First-principles data

formula; space group; system; functional; remark; result
CH3CH2OH(ads) → CH2CH2OH(ads) + H(ads) on the Ir(111) surface; -; -; rev-vdW-DF2; not checked against measurements; ΔE_rxn (species adsorbed separately) -0.23 eV
atomic H adsorbed on Si(111), with one H on each top Si atom; -; coverage 0.87 per nm²; RPBE-D3//r²SCAN+rVV10; "not checked against measurements; at best metastable, as a reacted form is lower in r2SCAN+rVV10; a bond of the surface opens"; "Ead (negative values indicate attraction to the surface) -0.81 eV; Ead referenced to 0.5 H2 1.48 eV"
Si(OH)3–OSi(OH)3 + H3O⁺(aq) (Si–O acid hydrolysis, SiO2 cluster model); -; no further explicit waters, etchant at 1 mol/L, associative path; ωB97M-V/SMD//B3LYP-D4; "this method missed its lab check; the change with temperature is unreliable; with so few waters the separated reactants lie too high, so the etchant seems too reactive"; "Gibbs free energy barrier at 80 °C (largest rise from the reactants or any preceding minimum) 87.2 kJ/mol; lg(k/s⁻¹) per bond from Eyring theory at 80 °C and c(etchant) = 1 mol/L 0.0; Gibbs free energy barrier at 160 °C (largest rise from the reactants or any preceding minimum) 87.2 kJ/mol; lg(k/s⁻¹) per bond from Eyring theory at 160 °C and c(etchant) = 1 mol/L 2.4"
gas-phase reaction Sb(NEtMe)3 → SbH(NEtMe)2 + MeN=CHMe; -; -; r²SCAN-D4//PBE0-D3(BJ); not checked against measurements; reaction enthalpy ΔHr at T = 298 K 88.7 kJ/mol
delta-Al3Pd2; -; averaged over orientations, single crystal with fully diffuse surfaces; r²SCAN with spin–orbit coupling + a Boltzmann size-effect model; "not checked against measurements; its bulk resistivity comes from a calculation that missed its lab check"; "295 K resistivity of a square nanowire, 5 nm × 5 nm cross-section 37.3 μΩ·cm; 295 K resistivity of a square nanowire, 10 nm × 10 nm cross-section 22.0 μΩ·cm; 295 K resistivity of a square nanowire, 20 nm × 20 nm cross-section 14.2 μΩ·cm; 295 K resistivity of a square nanowire, 50 nm × 50 nm cross-section 9.41 μΩ·cm"
amorphous InGaZnO4 with 6.9 OH groups/nm²; -; "Cl atom (bonded to Zr; accepting an H bond from O; Cl-Zr 2.59 Å; one of 3 alike) of intact adsorbed ZrCl4, coverage 0.86 per nm²"; r²SCAN on r²SCAN+rVV10 geometries; "one small patch, and a learned potential made the glass; the surface is metastable, as it has a lower form; a bond of the surface opens"; "ground-state Bader charge of Cl -0.71 e; final-state Bader charge of Cl, including the core-hole charge -0.01 e; adsorbate Bader electron gain in the core-hole state (overstates charge transfer) 0.16; spread of the Cl 2p3/2 initial-state shifts across like atoms (highest minus lowest) 0.11 eV"
Rb2Zn5Sb4; Cmcm; r2SCAN structure, axes b < a < c; r²SCAN; "without dispersion, so weakly bound layers or chains may lie too far apart; its Fermi surface is small, so slight doping could change this greatly; it has a gap, or nearly one, in some functional, so may be no metal"; "specific Sharvin conductance, (001) plane 0.0111 ×10¹⁵ S/m²; specific Sharvin conductance, (100) plane 0.0155 ×10¹⁵ S/m²; specific Sharvin conductance, (010) plane 0.00937 ×10¹⁵ S/m²; specific Sharvin conductance, (110) plane 0.0117 ×10¹⁵ S/m²; specific Sharvin conductance, (101) plane 0.0144 ×10¹⁵ S/m²; specific Sharvin conductance, (011) plane 0.00995 ×10¹⁵ S/m²"
β-Si3N4; P63/m; Al on Si's site next to a vacancy of N, charge -1, spin 1/2, on the N site with 3 Si at a mean 1.73 Å, about Cs symmetry, nucleus: Si with 3 N at 1.75 to 1.76 Å, 3.02 Å from the atom with the most spin; DD-PBE0 on HSE06 geometries; the isotropic part lacks core polarization; "²⁹Si Fermi contact term -572 MHz; axial spin-dipolar term b of the ²⁹Si A-tensor (A∥ = a_iso + 2b) -31.2 MHz"